Calculations on a (131) slab of TlCO₃ in No. 63 with GGA-PBEsol (remark: perhaps lowered by a distortion) yield an E_surf of 0.01 J m-2.
Calculations on the (100) surface of Rh11PdIn20Ga4Te4 in Amm2 with r2SCAN meta-GGA yield an E_surf of 0.94 J m-2.
With GGA-PBEsol, we obtain for a (10-10) slab of PtCu in No. 187 an E_surf of 1.88 J m-2.
Calculations on a (001) slab of V₂O₅ in No. 59 with r2SCAN meta-GGA yield an E_surf of 0.13 J m-2.
With r2SCAN meta-GGA, we obtain for a (001) slab of Fe₂Pt₃Al in No. 10 an E_surf of 1.73 J m-2.
Calculations on the (11-22) surface of ThZr2 in P6/mmm with r2SCAN meta-GGA yield an E_surf of 1.52 J m-2.
Calculations on a (115) slab of Ta₄Rh₉Pt₇ in No. 25 with r2SCAN meta-GGA yield an E_surf of 2.26 J m-2.
Calculations on the (110) surface of Ni2ZrAl in Fm-3m (no spin) with r2SCAN meta-GGA yield an E_surf of 1.76 J m-2.
Calculations on a (100) slab of Cs₂La₂Ti₃O₁₀ in No. 15 with r²SCAN+U+rVV10 yield an E_surf of 0.20 J m-2.
Calculations on a (110) slab of LiMg₃Cu₄Sb₄ in No. 215 with r2SCAN meta-GGA yield an E_surf of 0.89 J m-2.
With r²SCAN+rVV10, we obtain for the (112) surface of CaMgSnS4 in P4122 an E_surf of 0.67 J m-2.
With r²SCAN+rVV10, we obtain for a (-111) slab of Sc₃Ge₆SbTe₁₂ in No. 2 an E_surf of 0.43 J m-2.
With r2SCAN meta-GGA, we obtain for the (001) surface of Ca3TeO6 in P21/c an E_surf of 1.28 J m-2.
Calculations on the (40-41) surface of Dy15SbO24 in R3 with r2SCAN meta-GGA yield an E_surf of 1.01 J m-2.
With r2SCAN meta-GGA, we obtain for the (001) surface of Cu11Au7Si2 in Cm an E_surf of 1.16 J m-2.
Calculations on a (310) slab of Mg₃HgS₄ in No. 215 with r2SCAN meta-GGA (remark: perhaps lowered by a distortion) yield an E_surf of 0.70 J m-2.
Calculations on a (102) slab of NdMnTi₂O₆ in No. 137 with r2SCAN meta-GGA yield an E_surf of 1.42 J m-2.
With r2SCAN meta-GGA, we obtain for a (213) slab of BaLa₂ZnO₅ in No. 140 an E_surf of 1.04 J m-2.
Calculations on a (10-14) slab of KInTe₂ in No. 166 with r²SCAN+rVV10 yield an E_surf of 0.24 J m-2.
Calculations on a (100) slab of CoNi₆Ge in No. 225 with r2SCAN meta-GGA yield an E_surf of 2.29 J m-2.
Calculations on the (10-10) surface of MoGa2 in P6222 with r2SCAN meta-GGA yield an E_surf of 1.32 J m-2.
With r2SCAN meta-GGA, we obtain for a (100) slab of Cu₂W₄O₁₃ in No. 2 an E_surf of 0.39 J m-2.
With r2SCAN meta-GGA, we obtain for a (121) slab of AgAlSnSe₄ in No. 82 an E_surf of 0.47 J m-2.
With r2SCAN meta-GGA, we obtain for a (111) slab of YHf₂Au₇ in No. 129 an E_surf of 1.16 J m-2.